First-principles data

optB88-vdW predicts that a neutral zinc-site vacancy ($\mathrm{V_{Zn}}$) in ZnMg$_2$Sb$_2$ in P3m1 (45-atom supercell) has a calculated energy gap between occupied and unoccupied states of 0.000 eV.
PET-OMAD-S (machine-learned potential) predicts that BaIr2BAs in I4mm has a lowest ω$_{opt}$(Γ) (< 0 if imaginary) of 78.01 1/cm.
HISS gives a neutral silicon-site vacancy ($\mathrm{V_{Si}}$) (site 3 of 9) in Sn$_2$GeSi$_9$ in P3m1 (48-atom supercell) a density of states within about 0.4 eV of the Fermi energy of 0.139 states/eV per atom.
rVV10 gives a two-dimensional (2D) nanosheet of Al$_2$Mg$_2$Se$_3$Te$_2$ in P$\bar{3}$m1 (thickness 1 layer) an electron effective mass of 0.28 m_0.